First-principles data

r2SCAN+rVV10 gives C6H10N3O11P2Tb (C2/c) a n(O 2p) per atom summed over filled states of 4.8, an O 2p-band center vs. VBM (occupied states) of -3.04 eV, a n(N 2p) per atom summed over filled states of 2.6, a N 2p-band center vs. VBM (occupied states) of -5.49 eV, a n(H 1s) per atom summed over filled states of 0.6 and a H 1s-band center vs. VBM (occupied states) of -5.23 eV.

DFT-r2SCAN gives LiNiGa (P63/mmc) a lithium electric field gradient (V_zz) of 0.14 ×10²¹ V/m², an asymmetry parameter of the electric field gradient at Li of 0.00, a size of the Li NMR quadrupolar coupling C_Q of 0.131 MHz, a max. NQR freq. (Li) of 0.066 MHz, a nickel electric field gradient (V_zz) of 2.40 ×10²¹ V/m² and an asymmetry parameter of the electric field gradient at Ni of 0.00.